DFT results

crystal  space group  case  functional  remark  result  measured
AlYN2  Pna21  (100) surface plane, 11.9 Å film  HSE06  -  surface energy γ 1.46 J/m2  -
SnPtGe  F-43m  (110) surface, 4.4 Å film  PET-MAD-S 1.6 (machine-learned potential)  -  surface energy γ 0.78 J/m2  -
SrB2C2  -  slab cut parallel to the (100) plane, about 8 Å thick ({110} on the underlying tetragonal axes)  PBEsol  -  EA 3.59 eV  -
Al2YbSi2  P-3m1  neutral interstitial H atom (H_i), 30-atom cell, from the pure elements  PET-OMat-S (machine-learned potential)  doubtful: it relaxed to a cell whose proportions differ from the given one's by over 8%  formation energy E_f 0.49 eV  -
K2O6IBr  R3m  -  PBEsol  -  ΔH_f -0.92 eV/atom  -
Al2ZnCu3  Imma  neutral Zn antisite on the Cu site (ZnCu) (14-fold site), 24-atom cell  HSE06  -  electronic density of states near the Fermi level (within about 0.4 eV) 0.158 states/eV per atom  -
α-tin monoxide  -  nanosheet, 1 layer  r²SCAN+D3(BJ)  -  EA 2.37 eV  SnO (P4/nmm): electron affinity = 3.8 eV (printed film about 4 nm thick, UPS)
Pd8WMoV2  I4/mmm  -  r²SCAN  -  density 11.64 g/cm^3; average nearest-neighbor distance 2.695 Å; unit-cell parameter a 3.867 Å; unit-cell edge length c 23.53 Å; average nearest-neighbor distance around W (CN = 12) 2.744 Å; average nearest-neighbor distance around Mo (CN = 12) 2.744 Å  -
TaZnAl2  P4/mmm  Mo substituting for Ta, 1 in 8  PET-OMat-S (machine-learned potential)  -  substitutional energy 0.32 eV  -
Ag3Rb2FrAs2  R-3m  substitutional Si impurity at the As site (SiAs), 1 in 8  rVV10  -  total spin moment m_s of the cell 1 μ_B; largest local magnetic moment (spin contribution) 0.227 μ_B  -
Rb3HCl2  -  slab cut parallel to the (11-20) plane, about 9 Å thick ({110} on the underlying cubic axes), with K for the outermost Rb  HSE06  -  theoretical minimum vertical band gap 3.639 eV  -
WUO4F4  -  nanosheet  HSE06  -  EA 7.21 eV  -
wurtzstannite copper zinc germanium sulfide  -  -  HSE06  -  theoretical largest spacing between adjacent energy levels near the Fermi level 1.818 eV; theoretical ε(lowest unoccupied) − ε(highest occupied) 1.818 eV  band gap = 2.25 eV (wurtz-stannite, direct)
Bi2SSeI2  Pm  sheet, 1 layer  HSE06+D3  -  theoretical minimum vertical band gap 2.797 eV; hole effective mass (harmonic mean over directions) 0.856 m_0  -
In3PAs2  Imm2  (100) surface plane, 6.4 Å film  HSE06  -  IP 5.40 eV  -
MgBeSe2  Cm  neutral Se vacancy (next to 1 Be), 48-atom cell, from the pure elements  r²SCAN+D4  doubtful: it includes the strain energy of another functional's geometry  formation energy E_f 4.26 eV  -
SrGaBi  Pnma  (110) surface, 8.4 Å film  vdW-DF3-opt1  doubtful: it includes the strain energy of another functional's geometry  surface energy γ 0.61 J/m2  -
InGa4NAs4  R3m  -  r²SCAN+D3(BJ)  -  V/N 20.9 Å³ per atom  -
SnMnCs2Te4  P-1  substitutional Bi impurity at the Mn site (BiMn), 1 in 4  r²SCAN+rVV10  doubtful: it includes the strain energy of another functional's geometry  substitutional energy 2.02 eV  -
NdTeCl  P4/nmm  -  v2-sregTM  -  largest local magnetic moment (spin contribution) 2.853 μ_B  -
MoNb4Ta4  -  slab cut parallel to the (110) plane, about 14 Å thick (on the ordered crystal's own axes), with Ti for the outermost Nb  HSE06  -  net magnetization 0.58 μB/atom  -
MnGe2  Fmmm  -  HSE06  -  net magnetization 0.87 μB/atom  -
Al2Pd  Fm-3m  substitutional Fe impurity at the Pd site (FePd), 1 in 16  HSE06  -  electronic density of states near the Fermi level (within about 0.4 eV) 0.321 states/eV per atom  -
WP4  C2/c  substitutional Te impurity at the P site (TeP) (next to 2 P and 2 W), 1 in 24  HSE06  -  electronic density of states near the Fermi level (within about 0.4 eV) 0.149 states/eV per atom  -
AuIn3  Pmmn  (100) surface, 10.4 Å film  TM  -  E_vac − E_F 3.96 eV  -
CrSeI  Pmmn  sheet, 1 layer  HLE17  -  theoretical band gap E_g 0.00 eV  -
Bi2La3Se  -  slab cut parallel to the (10-10) plane, about 12 Å thick (on the ordered crystal's own axes)  HSE06  -  theoretical band gap E_g 0.00 eV  -
Mo2TiSi2C5  P3m1  neutral C vacancy (VC) (site 1 of 5), 40-atom cell  PBEsol  -  electronic density of states near the Fermi level (within about 0.4 eV) 0.509 states/eV per atom  -
Ag2SrTe2  P-3m1  (11-20) surface plane, 9.3 Å film  r²SCAN+rVV10  -  surface energy γ 0.51 J/m2  -
rubidium rhodizonate  C2/m  neutral C self-interstitial (C_i), 28-atom cell  PBEsol  -  optical transition energy (median) 1.640 eV  -
Y5La3O12  Pm  -  PBEsol  -  CBM effective mass 0.69 m_0  -
Pt5W  R32  -  PBEsol  -  elastic stiffness constant C33 472.3 GPa; elastic stiffness constant C44 74.11 GPa; Poisson's ratio (Voigt–Reuss–Hill average) 0.360; aggregate compressional wave velocity V_P 4.518 km s⁻¹; transverse wave speed c_T in a polycrystalline solid 2.115 km s⁻¹; Debye characteristic temperature from elastic data 287.3 K  -